{"compound": "aqueous-phase deprotonation step [NbOF3(H2O)2] → [NbOF3(OH)(H2O)]⁻ + H⁺", "method": "ωB97M-V/SMD//B3LYP-D4 with 12 explicit outer waters", "remark": "this method missed its lab check; the method's mean absolute error on like measurements is 1.6 log units", "pKa at 25 °C": 2.7, "standard Gibbs energy of reaction at 25 °C [kJ/mol]": 15.2}
{"compound": "NbO(C2H3O2)(OH)2(H2O)(aq) + H2O = NbO(C2H3O2)(OH)3(H2O)⁻ + H⁺", "system": "ligand, in any protonation state: acetate", "method": "ωB97M-V/SMD//B3LYP-D4 with 12 explicit outer waters plus a DLPNO-CCSD(T) correction found without them", "remark": "the same calculation in ωB97M-V/SMD missed its lab check; the method's mean absolute error on like measurements is 1.9 log units", "pKa at 25 °C": 3.2}
{"compound": "dissociation equilibrium [BiF(H2O)7]²⁺ ⇄ H⁺ + [BiF(OH)(H2O)3]⁺ + 3 H2O in aqueous medium", "method": "r²SCAN-D4/SMD//B3LYP-D4 with 12 explicit outer waters", "remark": "the same calculation in ωB97M-V/SMD missed its lab check; the method's mean absolute error on like measurements is 2.6 log units", "pKa at 25 °C": 0.6}
{"compound": "aqueous protolytic equilibrium [VO(H2O)5]²⁺ ⇄ [VO(OH)(H2O)4]⁺ + H⁺", "method": "LC-ωPBE-D3(BJ)/SMD//B3LYP-D4 with no outer waters and a literature proton hydration energy", "remark": "the same calculation in ωB97M-V/SMD missed its lab check; the method's mean absolute error on like measurements is 4.1 log units", "pKa at 25 °C": 1.7}
{"compound": "aqueous protolytic equilibrium [Mn(OH)(H2O)5]²⁺ ⇄ [Mn(OH)2(H2O)4]⁺ + H⁺", "method": "LC-ωPBE-D3(BJ)/SMD//B3LYP-D4 with no outer waters and a literature proton hydration energy", "remark": "the same calculation in ωB97M-V/SMD missed its lab check; the method's mean absolute error on like measurements is 4.1 log units", "pKa at 25 °C": 0.7}
{"compound": "aqueous-phase deprotonation step [MoO2(C2H4NO2)(OH)(H2O)] → [MoO3(C2H4NO2)(H2O)]⁻ + H⁺", "system": "ligand, in any protonation state: glycinate", "method": "DLPNO-CCSD(T)/CBS//B3LYP-D4 plus ωB97M-V/SMD solvation with no outer waters and a literature proton hydration energy", "remark": "the same calculation in ωB97M-V/SMD missed its lab check; the method's mean absolute error on like measurements is 4.4 log units", "pKa at 25 °C": 4.1}
{"compound": "aqueous equilibrium C10H13N2O8³⁻ ⇌ C10H12N2O8⁴⁻ + H⁺", "system": "ligand, in any protonation state: ethylenediaminetetraacetate", "method": "ωB97M-V/C-PCM//B3LYP-D4 with no outer waters and a literature proton hydration energy", "remark": "the same calculation in ωB97M-V/SMD missed its lab check", "pKa at 25 °C": 17.2}
{"compound": "aqueous-phase deprotonation step [GeCl2(OH)2(H2O)] → [GeCl2(OH)3]⁻ + H⁺", "method": "ωB97M-V/SMD//B3LYP-D4 with no outer waters and a literature proton hydration energy", "remark": "this method missed its lab check; the method's mean absolute error on like measurements is 4.1 log units", "pKa at 25 °C": -4.1, "standard Gibbs energy of reaction at 25 °C [kJ/mol]": -23.5}
{"compound": "aqueous protolytic equilibrium [Ga(H2PO4)(H2O)5]²⁺ ⇄ [Ga(H2PO4)(OH)(H2O)4]⁺ + H⁺", "system": "ligand, in any protonation state: phosphate", "method": "PBE0-D3(BJ)/SMD//B3LYP-D4 with 12 explicit outer waters", "remark": "the same calculation in ωB97M-V/SMD missed its lab check; the method's mean absolute error on like measurements is 2.2 log units", "pKa at 25 °C": 5.7}
{"compound": "solution-phase equilibrium [Mn(OH)(H2O)5]⁺ ⇄ [Mn(OH)2(H2O)4] + H⁺ (solvent: water)", "method": "r²SCAN-D4/SMD//B3LYP-D4 with 12 explicit outer waters", "remark": "the same calculation in ωB97M-V/SMD missed its lab check; the method's mean absolute error on like measurements is 2.6 log units", "pKa at 25 °C": 8.6}
{"compound": "the aqueous equilibrium [InF3(H2O)4] ⇌ [InF3(OH)(H2O)2]⁻ + H2O + H⁺", "method": "LC-ωPBE-D3(BJ)/SMD//B3LYP-D4 with no outer waters and a literature proton hydration energy", "remark": "the same calculation in ωB97M-V/SMD missed its lab check; the method's mean absolute error on like measurements is 4.1 log units", "pKa at 25 °C": 4.1}
{"compound": "aqueous-phase deprotonation step [Ti(C2H4NO2)(OH)3(H2O)] → [TiO(C2H4NO2)(OH)2(H2O)]⁻ + H⁺", "system": "ligand, in any protonation state: glycinate", "method": "ωB97M-V/C-PCM//B3LYP-D4 with no outer waters and a literature proton hydration energy", "remark": "the same calculation in ωB97M-V/SMD missed its lab check", "pKa at 25 °C": 9.5}
{"compound": "the aqueous equilibrium [Y(OH)3(H2O)4] ⇌ [Y(OH)4(H2O)2]⁻ + H2O + H⁺", "method": "PBE0-D3(BJ)/SMD//B3LYP-D4 with 12 explicit outer waters", "remark": "the same calculation in ωB97M-V/SMD missed its lab check; the method's mean absolute error on like measurements is 2.2 log units", "pKa at 25 °C": 9.5}
{"compound": "aqueous-phase deprotonation step [Si(OH)4] → [SiO(OH)3]⁻ + H⁺", "method": "r²SCAN-D4/SMD//B3LYP-D4 with 12 explicit outer waters", "remark": "the same calculation in ωB97M-V/SMD missed its lab check; the method's mean absolute error on like measurements is 2.6 log units", "pKa at 25 °C": 6.7}
{"compound": "dissociation of [Pb(HO2)(H2O)4]⁺ into [Pb(HO2)(OH)(H2O)2], H2O and H⁺ in water", "system": "ligand, in any protonation state: peroxide", "method": "DLPNO-CCSD(T)/CBS//B3LYP-D4 plus ωB97M-V/SMD solvation with no outer waters and a literature proton hydration energy", "remark": "the same calculation in ωB97M-V/SMD missed its lab check; the method's mean absolute error on like measurements is 4.4 log units", "pKa at 25 °C": 7.0}
{"compound": "dissociation of [Cu(C3H4N2)(H2O)2]⁺ into [Cu(C3H4N2)(OH)], H2O and H⁺ in water", "system": "ligand, in any protonation state: imidazole", "method": "r²SCAN-D4/SMD//B3LYP-D4 with no outer waters and a literature proton hydration energy", "remark": "the same calculation in ωB97M-V/SMD missed its lab check; the method's mean absolute error on like measurements is 4.0 log units", "pKa at 25 °C": 6.1}
{"compound": "loss of H⁺ from the C2H8NO⁺ cation to give neutral C2H7NO in water", "system": "ligand, in any protonation state: ethanolamine", "method": "ωB97M-V/SMD//B3LYP-D4 with 12 explicit outer waters plus a DLPNO-CCSD(T) correction found without them", "remark": "the method's mean absolute error on like measurements is 1.0 log units", "pKa at 25 °C": 9.7}
{"compound": "solution-phase equilibrium [Co(C6H5O2)(H2O)4]⁺ ⇄ [Co(C6H4O2)(H2O)4] + H⁺ (solvent: water)", "system": "ligand, in any protonation state: catecholate", "method": "r²SCAN-D4/SMD//B3LYP-D4 with no outer waters and a literature proton hydration energy", "remark": "the same calculation in ωB97M-V/SMD missed its lab check; the method's mean absolute error on like measurements is 4.0 log units", "pKa at 25 °C": 5.8}
{"compound": "solution-phase equilibrium [FeF(H2O)5]⁺ ⇄ [FeF(OH)(H2O)4] + H⁺ (solvent: water)", "method": "PBE0-D3(BJ)/SMD//B3LYP-D4 with 12 explicit outer waters", "remark": "the same calculation in ωB97M-V/SMD missed its lab check; the method's mean absolute error on like measurements is 2.2 log units", "pKa at 25 °C": 8.4}
{"compound": "reversible dissociation of C2H8O7P2(aq) to C2H7O7P2⁻(aq) and H⁺(aq)", "system": "ligand, in any protonation state: 1-hydroxyethane-1,1-diphosphonate", "method": "ωB97M-V/C-PCM//B3LYP-D4 with no outer waters and a literature proton hydration energy", "remark": "the same calculation in ωB97M-V/SMD missed its lab check", "pKa at 25 °C": -3.7}
{"compound": "reversible dissociation of C4H6O6(aq) to C4H5O6⁻(aq) and H⁺(aq)", "system": "ligand, in any protonation state: L-tartrate", "method": "r²SCAN-D4/SMD//B3LYP-D4 with 12 explicit outer waters", "remark": "the method's mean absolute error on like measurements is 2.0 log units", "pKa at 25 °C": 0.4}
{"compound": "the aqueous equilibrium [CeCl2(H2O)7]⁺ ⇌ [CeCl2(OH)(H2O)5] + H2O + H⁺", "method": "ωB97M-V/C-PCM//B3LYP-D4 with no outer waters and a literature proton hydration energy", "remark": "the same calculation in ωB97M-V/SMD missed its lab check", "pKa at 25 °C": 6.0}
{"compound": "dissociation of [VO(C6H5O2)(OH)(H2O)2]⁺ into [VO(C6H5O2)(OH)2], H2O and H⁺ in water", "system": "ligand, in any protonation state: catecholate", "method": "r²SCAN-D4/SMD//B3LYP-D4 with no outer waters and a literature proton hydration energy", "remark": "the same calculation in ωB97M-V/SMD missed its lab check; the method's mean absolute error on like measurements is 4.0 log units", "pKa at 25 °C": -5.1}
{"compound": "aqueous-phase deprotonation step [Ni(OH)2(H2O)4] → [Ni(OH)3(H2O)3]⁻ + H⁺", "method": "ωB97M-V/C-PCM//B3LYP-D4 with no outer waters and a literature proton hydration energy", "remark": "the same calculation in ωB97M-V/SMD missed its lab check", "pKa at 25 °C": 15.5}